| Compound | System | Method | Remark | ¹⁷O quadrupole coupling constant (C_Q) [MHz] |
|---|---|---|---|---|
| low-density amorphous InGaZnO$_{4}$ (5.24 g/cm³) | O atom (bonded to 2 In and 1 Zn; 3.92 Å from the defect) at an O vacancy holding one H (charge +1; as H on metal; the missing O was bonded to 2 In, 1 Ga and 1 Zn; nearest metals Ga at 1.8 Å, Zn at 2.0 Å, In at 2.5 Å, In at 3.1 Å and In at 3.7 Å) | LAK on r2SCAN geometries | such values missed their lab check; a learned potential made the glass | 4.67 |